Ca₃Al₂Ge₂ (001) [Immm, #71]; DFT-r2SCAN; vacuum work function 2.12 eV
CaNi2Ge2 [I4/mmm], (102) surface, no spin; DFT-r2SCAN; vacuum work function 3.61 eV
CeNiGa6 [P4/mmm], (112) surface; DFT-r2SCAN; vacuum work function 4.32 eV
AgAu (02-21) [R-3m, #166]; DFT-r2SCAN; vacuum work function 4.64 eV
Mn₃Fe (010) [Immm, #71]; DFT-r2SCAN; vacuum work function 4.46 eV
Th₃Si₂ (100) [P4/mbm, #127]; DFT-r2SCAN; vacuum work function 2.92 eV
Pb₈Te (321) [I4/mmm, #139]; DFT-r2SCAN; vacuum work function 3.98 eV
Fe₈Pt (102) [I4/mmm, #139]; DFT-r2SCAN; vacuum work function 3.99 eV